1. InGaZnO₄ (amorphous, low density, 4.75 g/cm³), O atom (bonded to 2 Ga and 1 Zn; 2.87 Å from the defect) at an O vacancy holding one H (charge +1; as H on metal; the missing O was bonded to 2 In, 1 Ga and 1 Zn; nearest metals Ga at 2.0 Å, In at 2.0 Å, In at 2.5 Å, Zn at 2.8 Å and Zn at 3.5 Å): LAK on r2SCAN geometries (remark: such values missed their lab check; a learned potential made the glass) ¹⁷O NMR quadrupolar coupling parameter C_Q 4.63 MHz